Calculated properties

compound & symmetry & system & method & result \\
\hline
(0 0 1) intermetallic Mo2Re surface & Fmmm, No. 69 & d_slab = 6.6 Å & GGA-PBEsol & mean distance to the nearest neighbour 2.629 Å; distance between the film's outermost nuclei 4.244 Å; shortest distance between two atoms 2.629 Å \\
(1 1 0) rocksalt PbSe surface & - & d_slab = 6.6 Å & PET-MAD-S 1.6 (machine-learned potential) & surface energy 0.60 J/m2 \\
SnSTe & P3m1, No. 156 & - & r2SCAN+D3(BJ) & lattice constant a 3.882 Å; lattice constant c 12.56 Å \\
In2Sb2TeSe5 & - & two-dimensional structure & MACE-MPA-0 (machine-learned potential) & energy of mixing from InSbTe3 and InSbSe3 as such sheets 22.65 meV/atom \\
(10-10) Sn3STe2 surface & P-3m1, No. 164 & d_slab = 15.0 Å & r²SCAN & electron affinity 4.10 eV \\
WTiCN & P3m1, No. 156 & - & GGA-PBEsol & lattice constant a 2.887 Å; lattice constant c 5.556 Å \\
GeBi2Se2Te2 & R3m & - & rev-vdW-DF2 & lattice constant a 4.225 Å; lattice constant c 40.42 Å \\
GeCr2SiTe6 & R3, No. 146 & two-dimensional structure, number of layers: 1 & rVV10 & mean distance to the nearest neighbour 2.594 Å; height between the outermost atoms 3.495 Å; lattice constant a 6.906 Å \\